Simulation summary

| crystal | symmetry | system | method | result | measured |
|---|---|---|---|---|---|
| rhombohedral perovskite BiAlO<sub>3</sub> | - | - | r²SCAN | calculated density 8.47 g cm⁻³; energy relative to the most stable decomposition products 53 meV atom⁻¹; cohesive energy (E<sub>coh</sub>) 5.14 eV atom⁻¹ | density = 8.201 g/cm³ (perovskite, from unit-cell volume) |
| BiTeBr | Pnma | - | r²SCAN+rVV10 | calculated density 6.87 g cm⁻³; energy relative to the most stable decomposition products 28 meV atom⁻¹; cohesive energy (E<sub>coh</sub>) 2.70 eV atom⁻¹ | BiTeBr (P3m1): density = 6.65 g/cm³ |
| KLiBeF4 | P63 | - | r²SCAN+rVV10 | calculated density 2.37 g cm⁻³; energy relative to the most stable decomposition products 4 meV atom⁻¹; cohesive energy (E<sub>coh</sub>) 4.78 eV atom⁻¹ | - |
| KCO<sub>2</sub>(NO<sub>3</sub>) | P1 | - | r²SCAN | calculated density 1.88 g cm⁻³; cohesive energy (E<sub>coh</sub>) 4.58 eV atom⁻¹ | - |
| Sc2Ga5Sn | P4/mmm | - | r²SCAN | calculated density 6.34 g cm⁻³; energy relative to the most stable decomposition products 56 meV atom⁻¹; cohesive energy (E<sub>coh</sub>) 3.62 eV atom⁻¹; D(E<sub>F</sub>) 0.32 per eV per atom | - |
| La<sub>2</sub>Lu<sub>4</sub>Pd<sub>2</sub>Ag<sub>3</sub> | I4/mmm | - | r²SCAN | calculated density 9.69 g cm⁻³; cohesive energy (E<sub>coh</sub>) 4.30 eV atom⁻¹; D(E<sub>F</sub>) 0.831 per eV per atom | - |
| Li<sub>2</sub>CoO<sub>2</sub>F | P-3m1 | - | r²SCAN+U | calculated density 4.31 g cm⁻³; energy relative to the most stable decomposition products 0 meV atom⁻¹ | - |
| Al<sub>2</sub>VO<sub>4</sub>(PO<sub>4</sub>) | P1 | - | r²SCAN | calculated density 2.51 g cm⁻³; energy relative to the most stable decomposition products 29 meV atom⁻¹; cohesive energy (E<sub>coh</sub>) 5.99 eV atom⁻¹ | - |
| Hf<sub>3</sub>IrAu<sub>2</sub>Al<sub>3</sub> | P3m1 | - | r²SCAN | calculated density 12.65 g cm⁻³; energy relative to the most stable decomposition products 95 meV atom⁻¹; cohesive energy (E<sub>coh</sub>) 5.61 eV atom⁻¹; D(E<sub>F</sub>) 0.40 per eV per atom | - |
| Mg<sub>6</sub>Hg<sub>4</sub>Cd | Ibam | - | r²SCAN | calculated density 7.46 g cm⁻³; energy relative to the most stable decomposition products 37 meV atom⁻¹; cohesive energy (E<sub>coh</sub>) 1.37 eV atom⁻¹; D(E<sub>F</sub>) 0.33 per eV per atom | - |
| YRhH<sub>4</sub> | C2/m | - | r²SCAN | calculated density 5.83 g cm⁻³; cohesive energy (E<sub>coh</sub>) 3.67 eV atom⁻¹; D(E<sub>F</sub>) 0.201 per eV per atom | - |
| K<sub>2</sub>CeBr<sub>6</sub> | P-31m | - | r²SCAN+rVV10 | calculated density 3.39 g cm⁻³; energy relative to the most stable decomposition products 59 meV atom⁻¹; cohesive energy (E<sub>coh</sub>) 3.52 eV atom⁻¹ | - |
| Ga<sub>2</sub>Nb<sub>3</sub>Br<sub>9</sub> | C2/m | - | r²SCAN+rVV10 | calculated density 4.89 g cm⁻³; energy relative to the most stable decomposition products 75 meV atom⁻¹; cohesive energy (E<sub>coh</sub>) 3.75 eV atom⁻¹ | - |
| K2Li2Th3P4 | P-3m1 | - | r²SCAN+rVV10 | calculated density 5.15 g cm⁻³; energy relative to the most stable decomposition products 37 meV atom⁻¹; cohesive energy (E<sub>coh</sub>) 4.64 eV atom⁻¹; D(E<sub>F</sub>) 0.51 per eV per atom | - |
| OsBeGe | P4/nmm | - | r²SCAN | calculated density 11.97 g cm⁻³; cohesive energy (E<sub>coh</sub>) 5.23 eV atom⁻¹; D(E<sub>F</sub>) 0.04 per eV per atom | - |
| CaTe<sub>2</sub>Br | Cmcm | - | r²SCAN+rVV10 | calculated density 5.25 g cm⁻³; energy relative to the most stable decomposition products 74 meV atom⁻¹; cohesive energy (E<sub>coh</sub>) 3.45 eV atom⁻¹; D(E<sub>F</sub>) 0.16 per eV per atom | - |
| TlI-type TlBr | - | - | r²SCAN+rVV10 | calculated density 7.22 g cm⁻³; energy relative to the most stable decomposition products 9 meV atom⁻¹; cohesive energy (E<sub>coh</sub>) 2.86 eV atom⁻¹ | TlBr (B2, Pm-3m): density = 7.557 g/cm³; TlBr (CsCl type, Pm-3m): cohesive energy = 2.418 eV per atom |
| CaBeC | P4/nmm | - | r²SCAN+rVV10 | calculated density 2.37 g cm⁻³; cohesive energy (E<sub>coh</sub>) 4.73 eV atom⁻¹; D(E<sub>F</sub>) 0.266 per eV per atom | - |
| NaHgBi<sub>2</sub> | P4/mmm | - | r²SCAN+rVV10 | calculated density 9.53 g cm⁻³; energy relative to the most stable decomposition products 68 meV atom⁻¹; cohesive energy (E<sub>coh</sub>) 1.88 eV atom⁻¹; D(E<sub>F</sub>) 0.51 per eV per atom | - |
| NiSi<sub>3</sub>P<sub>3</sub> | Imm2 | - | r²SCAN | calculated density 3.18 g cm⁻³; energy relative to the most stable decomposition products 39 meV atom⁻¹; cohesive energy (E<sub>coh</sub>) 4.37 eV atom⁻¹; D(E<sub>F</sub>) 0.22 per eV per atom | - |
| HoCu3Cl6 | P31m | - | r²SCAN | calculated density 3.96 g cm⁻³; energy relative to the most stable decomposition products 47 meV atom⁻¹ | - |
| Heusler LiAg<sub>2</sub>In | - | - | r²SCAN | calculated density 7.90 g cm⁻³; cohesive energy (E<sub>coh</sub>) 2.65 eV atom⁻¹; D(E<sub>F</sub>) 0.27 per eV per atom | - |
| GaTeI | Pna2<sub>1</sub> | - | rev-vdW-DF2 | calculated density 4.96 g cm⁻³ | GaTeI (phase not stated): density = 4.75 g/cm³ |
| ScNbGaC | P-3m1 | - | r²SCAN | calculated density 5.82 g cm⁻³; energy relative to the most stable decomposition products 104 meV atom⁻¹; cohesive energy (E<sub>coh</sub>) 5.84 eV atom⁻¹; D(E<sub>F</sub>) 0.35 per eV per atom | - |
| CrCl<sub>3</sub> | P6<sub>3</sub>/mcm | - | r²SCAN+rVV10 | calculated density 2.83 g cm⁻³; energy relative to the most stable decomposition products 42 meV atom⁻¹; cohesive energy (E<sub>coh</sub>) 3.47 eV atom⁻¹ | CrCl3 (phase not stated): density = 2.8 g/cm³, cohesive energy = 3.19 eV per atom (heats of formation) |
| KAuO<sub>2</sub> | Pmmm | - | r²SCAN | calculated density 6.96 g cm⁻³; energy relative to the most stable decomposition products -113 meV atom⁻¹ | density = 7.06 g/cm³ (X-ray powder diffraction) |
| Li<sub>2</sub>MgH<sub>4</sub> | Pbam | - | r²SCAN | calculated density 1.06 g cm⁻³; energy relative to the most stable decomposition products 20 meV atom⁻¹ | - |
| CuZrTe<sub>2</sub> | Pm | - | r²SCAN+rVV10 | calculated density 6.79 g cm⁻³; energy relative to the most stable decomposition products 187 meV atom⁻¹; cohesive energy (E<sub>coh</sub>) 4.39 eV atom⁻¹ | - |
| CsP<sub>2</sub> | P2<sub>1</sub>/m | NM calculation | r²SCAN+rVV10 | calculated density 2.96 g cm⁻³; cohesive energy (E<sub>coh</sub>) 3.12 eV atom⁻¹; D(E<sub>F</sub>) 0.203 per eV per atom | - |
| LaBeO(BO<sub>3</sub>) | P2<sub>1</sub>/c | - | r²SCAN | calculated density 4.23 g cm⁻³; energy relative to the most stable decomposition products 89 meV atom⁻¹; cohesive energy (E<sub>coh</sub>) 6.76 eV atom⁻¹ | - |
| ThNiH<sub>3</sub> | Pm-3m | - | r²SCAN | calculated density 10.10 g cm⁻³; energy relative to the most stable decomposition products 195 meV atom⁻¹; cohesive energy (E<sub>coh</sub>) 3.84 eV atom⁻¹; D(E<sub>F</sub>) 0.39 per eV per atom | - |
| LaInGeO | P4/nmm | - | r²SCAN | calculated density 6.63 g cm⁻³; cohesive energy (E<sub>coh</sub>) 5.01 eV atom⁻¹; D(E<sub>F</sub>) 0.13 per eV per atom | - |